Simulation summary

At the r2SCAN+U level, La2CoHfO6 [P21/c] shows a T_N of 7.7 K, a mean-field estimate of the ordering temperature of 10 K, an asymptotic Curie temperature of -7.1 K, a bandwidth of the spin-wave dispersion of 1.9 meV and a maximum magnon velocity of 1.2 km s⁻¹.
At the DFT-r2SCAN level, orthorhombic Fe₃CeB₂ [Cmmm] shows an on-site magnetic moment m_Ce of -0.18 Bohr magnetons and an on-site magnetic moment m_B of -0.05 Bohr magnetons.
At the DFT-r2SCAN level, orthorhombic MnCuSbS₄ [Imma] shows a shear modulus μ of 28.9 GPa, a modulus of elasticity of 77.0 GPa, a Poisson coefficient of 0.33, a crystallographic density D_x of 4.45 g/cc, a bulk modulus of 76.1 GPa and a universal anisotropy index (5G_V/G_R + K_V/K_R − 6) of 1.3.
At the DFT-r2SCAN level, tetragonal CoMnScP₂ [I4̄m2] shows an average QTAIM charge of Sc of 1.62 e, an average QTAIM charge of Mn of 0.26 e, an average QTAIM charge of Co of -0.14 e and an average QTAIM charge of P of -0.87 e.